Computed values

L21 ThAu2In
functional: r2SCAN
number of electrons in occupied 5s states per In atom: 1.3
DOS-weighted average of E − EF over occupied In 5s states: -5.69 eV
number of electrons in occupied 5p states per In atom: 2.3
DOS-weighted average of E − EF over occupied In 5p states: -2.87 eV

monoclinic As4 Ti2 W3 (space group Cm, no. 8)
functional: r2SCAN
number of electrons in occupied 3d states per Ti atom: 3.0
DOS-weighted average of E − EF over occupied Ti 3d states: -2.06 eV
number of electrons in occupied 5d states per W atom: 5.2
DOS-weighted average of E − EF over occupied W 5d states: -2.94 eV
number of electrons in occupied 4s states per As atom: 1.6
DOS-weighted average of E − EF over occupied As 4s states: -11.83 eV

hexagonal La1 Pd1 Pt4 (space group P-6m2, no. 187)
functional: r2SCAN
number of electrons in occupied 5d states per Pt atom: 8.9
DOS-weighted average of E − EF over occupied Pt 5d states: -3.34 eV

rhombohedral Ge2 Ir3 Mg2 (space group R-3m, no. 166)
functional: r2SCAN
number of electrons in occupied 5d states per Ir atom: 8.3
DOS-weighted average of E − EF over occupied Ir 5d states: -2.88 eV
number of electrons in occupied 4s states per Ge atom: 1.5
DOS-weighted average of E − EF over occupied Ge 4s states: -9.68 eV
number of electrons in occupied 4p states per Ge atom: 3.0
DOS-weighted average of E − EF over occupied Ge 4p states: -4.42 eV

Cr3Si-type V3Ni
functional: r2SCAN
number of electrons in occupied 3d states per V atom: 4.0
DOS-weighted average of E − EF over occupied V 3d states: -1.94 eV
number of electrons in occupied 3d states per Ni atom: 8.7
DOS-weighted average of E − EF over occupied Ni 3d states: -2.79 eV

monoclinic Ca8 Pt2 Sb1 (space group C2/m, no. 12)
functional: r2SCAN
number of electrons in occupied 5d states per Pt atom: 9.5
DOS-weighted average of E − EF over occupied Pt 5d states: -3.19 eV
number of electrons in occupied 5s states per Sb atom: 1.9
DOS-weighted average of E − EF over occupied Sb 5s states: -9.47 eV
number of electrons in occupied 5p states per Sb atom: 4.9
DOS-weighted average of E − EF over occupied Sb 5p states: -2.68 eV

monoclinic Ag1 Gd1 Pb1 S3 (space group C2/m, no. 12)
functional: r2SCAN
number of electrons in occupied 4f states per Gd atom: 7.1
normalized first moment of the occupied Gd 4f projected density of states about the VBM: -4.76 eV
number of electrons in occupied 3p states per S atom: 4.8
normalized first moment of the occupied S 3p projected density of states about the VBM: -2.56 eV

monoclinic Ca2 Ir1 Sn2 (space group C2/m, no. 12)
functional: r2SCAN
number of electrons in occupied 5d states per Ir atom: 8.4
DOS-weighted average of E − EF over occupied Ir 5d states: -2.28 eV
number of electrons in occupied 5s states per Sn atom: 1.6
DOS-weighted average of E − EF over occupied Sn 5s states: -7.42 eV
number of electrons in occupied 5p states per Sn atom: 3.3
DOS-weighted average of E − EF over occupied Sn 5p states: -2.38 eV

Zr6InBi2 (space group P-62m)
functional: r2SCAN
number of electrons in occupied 4d states per Zr atom: 3.1
DOS-weighted average of E − EF over occupied Zr 4d states: -1.51 eV
number of electrons in occupied 5s states per In atom: 1.1
DOS-weighted average of E − EF over occupied In 5s states: -6.23 eV
number of electrons in occupied 5p states per In atom: 2.5
DOS-weighted average of E − EF over occupied In 5p states: -2.06 eV

monoclinic Gd1 Mn1 O6 Te1 (space group C2/c, no. 15)
functional: r2SCAN+U
number of electrons in occupied 5s states per Te atom: 0.7
normalized first moment of the occupied Te 5s projected density of states about the VBM: -10.44 eV
number of electrons in occupied 5p states per Te atom: 1.2
normalized first moment of the occupied Te 5p projected density of states about the VBM: -6.63 eV
number of electrons in occupied 2p states per O atom: 5.0
normalized first moment of the occupied O 2p projected density of states about the VBM: -3.73 eV

rhombohedral Ti2 V2 W3 (space group R-3m, no. 166)
functional: r2SCAN
number of electrons in occupied 3d states per Ti atom: 2.9
DOS-weighted average of E − EF over occupied Ti 3d states: -1.67 eV
number of electrons in occupied 3d states per V atom: 3.9
DOS-weighted average of E − EF over occupied V 3d states: -1.49 eV
number of electrons in occupied 5d states per W atom: 5.1
DOS-weighted average of E − EF over occupied W 5d states: -2.21 eV

rhombohedral Nb1 Sn2 Ta4 (space group R-3m, no. 166)
functional: r2SCAN
number of electrons in occupied 5d states per Ta atom: 4.1
DOS-weighted average of E − EF over occupied Ta 5d states: -2.17 eV
number of electrons in occupied 4d states per Nb atom: 4.5
DOS-weighted average of E − EF over occupied Nb 4d states: -2.26 eV
number of electrons in occupied 5s states per Sn atom: 1.2
DOS-weighted average of E − EF over occupied Sn 5s states: -8.69 eV

La6Co2Ga (space group Immm)
functional: r2SCAN
number of electrons in occupied 5d states per La atom: 2.3
DOS-weighted average of E − EF over occupied La 5d states: -1.40 eV
number of electrons in occupied 4f states per La atom: 0.2
DOS-weighted average of E − EF over occupied La 4f states: -1.15 eV
number of electrons in occupied 3d states per Co atom: 7.9
DOS-weighted average of E − EF over occupied Co 3d states: -1.55 eV

MnIr2Ga4 (space group R-3m)
functional: r2SCAN
number of electrons in occupied 3d states per Mn atom: 5.6
DOS-weighted average of E − EF over occupied Mn 3d states: -3.17 eV
number of electrons in occupied 5d states per Ir atom: 8.1
DOS-weighted average of E − EF over occupied Ir 5d states: -3.21 eV
number of electrons in occupied 4s states per Ga atom: 1.0
DOS-weighted average of E − EF over occupied Ga 4s states: -7.56 eV

monoclinic Bi2 In1 O6 Rh1 (space group P21/c, no. 14)
functional: r2SCAN
number of electrons in occupied 5p states per In atom: 0.7
normalized first moment of the occupied In 5p projected density of states about the VBM: -5.06 eV
number of electrons in occupied 4d states per Rh atom: 7.3
normalized first moment of the occupied Rh 4d projected density of states about the VBM: -2.22 eV
number of electrons in occupied 2p states per O atom: 4.9
normalized first moment of the occupied O 2p projected density of states about the VBM: -3.77 eV

tetragonal Ga1 Sc1 Zr1 (space group I4mm, no. 107)
functional: r2SCAN
number of electrons in occupied 4p states per Ga atom: 2.4
DOS-weighted average of E − EF over occupied Ga 4p states: -2.50 eV

monoclinic Cl4 Cs2 Np1 O2 (space group C2/m, no. 12)
functional: r2SCAN+U
number of electrons in occupied 2p states per O atom: 4.3
normalized first moment of the occupied O 2p projected density of states about the VBM: -2.67 eV
number of electrons in occupied 3p states per Cl atom: 5.5
normalized first moment of the occupied Cl 3p projected density of states about the VBM: -0.94 eV

tetragonal Al4 Hf1 Rh5 (space group P4/mmm, no. 123)
functional: r2SCAN
number of electrons in occupied 5d states per Hf atom: 2.9
DOS-weighted average of E − EF over occupied Hf 5d states: -2.82 eV
number of electrons in occupied 4d states per Rh atom: 8.4
DOS-weighted average of E − EF over occupied Rh 4d states: -3.25 eV
number of electrons in occupied 3p states per Al atom: 2.1
DOS-weighted average of E − EF over occupied Al 3p states: -4.50 eV

monoclinic Ir2 La6 Ni1 (space group P21/c, no. 14)
functional: r2SCAN
number of electrons in occupied 5d states per La atom: 2.2
DOS-weighted average of E − EF over occupied La 5d states: -1.84 eV
number of electrons in occupied 4f states per La atom: 0.2
DOS-weighted average of E − EF over occupied La 4f states: -1.93 eV
number of electrons in occupied 3d states per Ni atom: 8.8
DOS-weighted average of E − EF over occupied Ni 3d states: -2.29 eV

monoclinic C13H13BrN2O2 (space group P21, no. 4)
functional: r2SCAN+rVV10
number of electrons in occupied 2p states per C atom: 2.7
normalized first moment of the occupied C 2p projected density of states about the VBM: -5.37 eV
number of electrons in occupied 1s states per H atom: 0.7
normalized first moment of the occupied H 1s projected density of states about the VBM: -5.90 eV
number of electrons in occupied 2p states per O atom: 4.4
normalized first moment of the occupied O 2p projected density of states about the VBM: -4.47 eV

tetragonal Al4 In1 La2 Pt3 (space group P-4m2, no. 115)
functional: r2SCAN
number of electrons in occupied 5d states per La atom: 2.1
DOS-weighted average of E − EF over occupied La 5d states: -2.35 eV
number of electrons in occupied 4f states per La atom: 0.2
DOS-weighted average of E − EF over occupied La 4f states: -1.87 eV
number of electrons in occupied 5d states per Pt atom: 9.0
DOS-weighted average of E − EF over occupied Pt 5d states: -3.60 eV

monoclinic C3 In3 Nb2 Ta4 (space group C2/c, no. 15)
functional: r2SCAN
number of electrons in occupied 5p states per In atom: 2.2
DOS-weighted average of E − EF over occupied In 5p states: -3.66 eV
number of electrons in occupied 2p states per C atom: 3.2
DOS-weighted average of E − EF over occupied C 2p states: -5.18 eV

tetragonal Ag6 B1 O8 S1 (space group I41/amd, no. 141)
functional: r2SCAN
number of electrons in occupied 2p states per O atom: 4.9
DOS-weighted average of E − EF over occupied O 2p states: -4.41 eV

tetragonal Al1 La1 Pd2 Zn1 (space group P4/nmm, no. 129)
functional: r2SCAN
number of electrons in occupied 5d states per La atom: 2.2
DOS-weighted average of E − EF over occupied La 5d states: -2.43 eV
number of electrons in occupied 4f states per La atom: 0.2
DOS-weighted average of E − EF over occupied La 4f states: -1.98 eV
number of electrons in occupied 4d states per Pd atom: 9.4
DOS-weighted average of E − EF over occupied Pd 4d states: -3.52 eV

TbH2Br (space group R-3m)
functional: r2SCAN+rVV10
number of electrons in occupied 5d states per Tb atom: 2.0
normalized first moment of the occupied Tb 5d projected density of states about the VBM: -3.81 eV
number of electrons in occupied 1s states per H atom: 1.2
normalized first moment of the occupied H 1s projected density of states about the VBM: -3.91 eV
number of electrons in occupied 4p states per Br atom: 5.3
normalized first moment of the occupied Br 4p projected density of states about the VBM: -3.53 eV

orthorhombic Cu1 Pd5 Y2 (space group Pbam, no. 55)
functional: r2SCAN
number of electrons in occupied 4d states per Y atom: 2.0
DOS-weighted average of E − EF over occupied Y 4d states: -3.05 eV
number of electrons in occupied 4d states per Pd atom: 9.3
DOS-weighted average of E − EF over occupied Pd 4d states: -3.04 eV
number of electrons in occupied 3d states per Cu atom: 9.7
DOS-weighted average of E − EF over occupied Cu 3d states: -2.61 eV

monoclinic Ba2 Bi4 Mg2 Sc1 (space group C2/m, no. 12)
functional: r2SCAN+rVV10
number of electrons in occupied 5p states per Ba atom: 6.0
DOS-weighted average of E − EF over occupied Ba 5p states: -13.90 eV
number of electrons in occupied 3d states per Sc atom: 1.7
DOS-weighted average of E − EF over occupied Sc 3d states: -1.73 eV
number of electrons in occupied 6s states per Bi atom: 1.8
DOS-weighted average of E − EF over occupied Bi 6s states: -10.50 eV

Ca2ZnPtO6 (space group P21/c)
functional: r2SCAN
number of electrons in occupied 3d states per Zn atom: 9.9
DOS-weighted average of E − EF over occupied Zn 3d states: -4.86 eV
number of electrons in occupied 5d states per Pt atom: 7.1
DOS-weighted average of E − EF over occupied Pt 5d states: -5.07 eV
number of electrons in occupied 2p states per O atom: 5.1
DOS-weighted average of E − EF over occupied O 2p states: -2.65 eV

FeGaAl (space group I4mm)
functional: r2SCAN
number of electrons in occupied 3p states per Al atom: 2.2
DOS-weighted average of E − EF over occupied Al 3p states: -4.38 eV

cubic Ga1 Ir1 Mg1 Pt1 (space group F-43m, no. 216)
functional: r2SCAN
number of electrons in occupied 4p states per Ga atom: 2.5
DOS-weighted average of E − EF over occupied Ga 4p states: -4.88 eV

tetragonal Al1 As1 O1 V1 (space group P4/nmm, no. 129)
functional: r2SCAN
number of electrons in occupied 3d states per V atom: 4.0
DOS-weighted average of E − EF over occupied V 3d states: -1.46 eV
number of electrons in occupied 3p states per Al atom: 1.0
DOS-weighted average of E − EF over occupied Al 3p states: -6.49 eV
number of electrons in occupied 4s states per As atom: 1.6
DOS-weighted average of E − EF over occupied As 4s states: -10.87 eV

monoclinic F6 In1 K1 Tl2 (space group P21/c, no. 14)
functional: r2SCAN
number of electrons in occupied 5s states per In atom: 0.4
normalized first moment of the occupied In 5s projected density of states about the VBM: -4.74 eV
number of electrons in occupied 5p states per In atom: 0.6
normalized first moment of the occupied In 5p projected density of states about the VBM: -3.35 eV
number of electrons in occupied 2p states per F atom: 5.7
normalized first moment of the occupied F 2p projected density of states about the VBM: -2.22 eV